The (112̄0) surface plane of gold indium antimonide (AuInSb) [P3m1, #156] (6.1 Å thin film) was studied in r2SCAN+SOC, where its density of electronic states g(E) within roughly 0.2 eV on either side of the Fermi level equals 0.344 states/eV per atom. Within SCAN, a nanosheet of Hf₂PtSe₄Te₂ [Cm, #8] (1L nanosheet) is found to have a computed minimum direct energy gap of 0.445 eV. Within PBEsol, the neutral In vacancy (site 3 of 3) in indium gallium nitride (In₃Ga₂N₅) [Cm, #8] (30 atoms per supercell) is found to have an average outward breathing displacement of the defect's nearest neighbours of 0.111 Å and a displacement d_max of the most displaced host atom of 0.187 Å. an intermetallic ZrTaIr₂(110) slab [P4/mmm, #123] (10.5 Å thin film) was studied in HSE06, where its electron work function equals 4.18 eV. Within HSE06, the neutral Te vacancy (3-fold site) in titanium tin telluride (Ti₄SnTe₈) [I4̄m2, #119] (26 atoms per supercell) is found to have a density of electronic states g(E) within roughly 0.4 eV on either side of the Fermi level of 0.114 states/eV per atom, a spin polarisation near the Fermi level of 39.29 %, a net spin magnetization integrated over the cell of 7.366 μ_B and a highest spin moment of any atom of 1.021 μ_B. A slab model of the (010) surface of rubidium nickel sulfide (Rb₂NiS₂) (approximately 11 Å thick, indexed in the ordered unit cell, with Te on the outermost S sites) was studied in r2SCAN, where its ionization potential equals 3.84 eV. The neutral Cd vacancy (site 2 of 3) in cadmium mercury telluride (Cd₂HgTe₃) [P4̄m2, #115] (24 atoms per supercell) was studied in r2SCAN (remark: doubtful), where its net spin magnetization integrated over the cell equals 0.296 μ_B and its highest spin moment of any atom equals 0.044 μ_B. Within PET-OMat-S (machine-learned potential), the neutral Al vacancy (next to 6 Al, 3 Cu and 3 Ni) in intermetallic NiCuAl₃ [R3m, #160] (35-atom supercell, elemental reference states) is found to have an energy of formation of 1.55 eV. Fe₂Co₄SiGe₃ [Pmm2, #25] was studied in OFR2, where its density of electronic states g(E) within roughly 0.4 eV on either side of the Fermi level equals 0.746 states/eV per atom, its spin polarisation near the Fermi level equals -22.21 % and its highest spin moment of any atom equals 2.315 μ_B. The neutral Ni vacancy (site 2 of 2) in intermetallic TaNi₆Ga [P6̄m2, #187] (24-atom supercell, elemental reference states) was studied in optB88-vdW (remark: doubtful: it includes the strain energy of another functional's geometry), where its energy of formation equals 1.37 eV. The (100) surface plane of indium gallium aluminum phosphide (InGa₃Al₂P₆) [C2, #5] (17.6 Å thin film) was studied in N12-SX, where its computed minimum direct energy gap equals 1.888 eV. Within HSE06, a S-on-Se substitution in lanthanum palladium selenide (LaPd₄Se₂) [P4₂/mnm, #136] (sublattice concentration 1/8) is found to have a ΔE_sub of 0.12 eV. A Se-on-Cl substitution in rubidium lanthanum chloride (Rb₃LaCl₆) [R3̄, #148] (sublattice concentration 1/18) was studied in PBEsol, where its net spin magnetization integrated over the cell equals 1 μ_B and its highest spin moment of any atom equals 0.674 μ_B. intermetallic LaRhAl₂ [Cmcm, #63] was studied in HSE06, where its computed bandgap energy equals 0.00 eV. intermetallic Pt₁₂Pd₃Ga [P4/mmm, #123] was studied in PBEsol, where its density of electronic states g(E) within roughly 0.4 eV on either side of the Fermi level equals 1.251 states/eV per atom. An Al-on-Mg substitution (site 2 of 2) in magnesium cadmium mercury sulfide (Mg₂Cd₂HgS₅) [P1, #1] (sublattice concentration 1/6) was studied in LDA, where its computed largest spacing between adjacent energy levels near the Fermi level equals 1.132 eV and its computed E_LUMO − E_HOMO equals 0.000 eV. Within LDA, Cd substituting for Mn in CrMn2Si [Fm-3m] (1 in 16) is found to have a density of electronic states g(E) within roughly 0.4 eV on either side of the Fermi level of 0.922 states/eV per atom. Within HSE06, a K₂CdSiTe₄(100) slab [I4̄2m, #121] (4.2 Å thin film) is found to have a ⟨dNN⟩ of 2.842 Å, a film thickness (nucleus to nucleus) of 2.733 Å and a min. internuclear distance of 2.540 Å. Within r2SCAN+rVV10, the (10-11) surface of Sr6Pt2Au [P-31m] (9.5 Å film) is found to have an electron work function of 2.70 eV. Within HSE06, intermetallic Sr₂AuCu [P2₁/m, #11] (remark: doubtful: it includes the strain energy of another functional's geometry) is found to have a formation energy per atom of -0.40 eV/atom. SbVO₄ [Pbcn, #60] was studied in HSE06, where its computed bandgap energy equals 3.41 eV. intermetallic Ta₃Mo [I4/mmm, #139] was studied in r2SCAN, where its computed bandgap energy equals 0.00 eV. The neutral Sr vacancy (site 3 of 7) in intermetallic BaSr₁₅ [P4/mmm, #123] (32 atoms per supercell) was studied in SG4, where its density of electronic states g(E) within roughly 0.4 eV on either side of the Fermi level equals 1.417 states/eV per atom. Within r2SCAN, a Sb-on-Sc substitution in NiAs-type ScTe [P6₃/mmc, #194] (sublattice concentration 1/18) (remark: doubtful: it includes the strain energy of another functional's geometry) is found to have a ΔE_sub of 3.54 eV. Within HSE12s, neutral antisite La on the Pt sublattice (site 4 of 4) in intermetallic CaLa₃Pt₈ [R3m, #160] (48 atoms per supercell) is found to have a density of electronic states g(E) within roughly 0.4 eV on either side of the Fermi level of 0.391 states/eV per atom. Within BEEF-vdW, a Ba₂La₄Sb₃O₂(101) slab [I4/mmm, #139] (9.7 Å thin film) (remark: doubtful: it includes the strain energy of another functional's geometry) is found to have a surface energy of 0.69 J/m2. A Ti-on-vanadium substitution (8-fold site) in intermetallic V₃Ag₂ [I4/mmm, #139] (sublattice concentration 1/15) was studied in r2SCAN, where its density of electronic states g(E) within roughly 0.4 eV on either side of the Fermi level equals 0.804 states/eV per atom. Within r2SCAN+rVV10, the (010) surface of ZrCuGa [Pnma] (4.1 Å film) is found to have a surface energy of 2.00 J/m2. Within r2SCAN+SOC, neutral interstitial B in Zr₃Ti₃Ge₂P [P6̄2m, #189] (27-atom supercell, elemental reference states) (remark: doubtful: it includes the strain energy of another functional's geometry) is found to have an energy of formation of 1.12 eV. Within r2SCAN, a neutral Al-on-Fe antisite in FeAl2 [Fd-3m] (24-atom cell) is found to have an average outward breathing displacement of the defect's nearest neighbours of 0.072 Å and a displacement d_max of the most displaced host atom of 0.157 Å. Within PBEsol, the neutral Si vacancy in lanthanum rhodium indium silicide (La₃RhIn₃Si₂) [P31m, #157] (27-atom supercell, elemental reference states) is found to have an energy of formation of 1.59 eV. Within PBEsol, the (010) surface plane of cesium barium cadmium telluride (Cs₂BaCd₂Te₄) [C2/m, #12] (7.1 Å thin film) is found to have a surface energy of 0.41 J/m2.